Computed values

With harmonic transition-state theory on rev-vdW-DF2, we obtain for cyclo[C(CH2CH3)(O)CCHCHCHCH]* → cyclo[C(CH2CH3)(O)CCCHCHCH]* + H* on Mo(321) (remark: this method missed its lab check on barriers) a log10 of the rate constant of the forward reaction in s⁻¹ at 200 °C of 7.9, a log10 of the rate constant of the forward reaction in s⁻¹ at 300 °C of 8.9, a log10 of the rate constant of the forward reaction in s⁻¹ at 400 °C of 9.7 and a base-10 logarithm of the per-site reverse rate constant in s⁻¹ at 300 °C and unit coverages of 0.9.

Calculations on the reaction Ru(dmbd)* → Ru* + dmbd* on Ru(10-15) (dmbd: 2,3-dimethylbutadiene) with harmonic transition-state theory on optB88-vdW//rev-vdW-DF2 (remark: the same calculation in rev-vdW-DF2 missed its lab check on barriers) yield a log10 of the rate constant of the forward reaction in s⁻¹ at 200 °C of 8.8, a log10 of the rate constant of the forward reaction in s⁻¹ at 300 °C of 9.5, a log10 of the rate constant of the forward reaction in s⁻¹ at 400 °C of 10.0 and a base-10 logarithm of the per-site reverse rate constant in s⁻¹ at 300 °C and unit coverages of 7.4.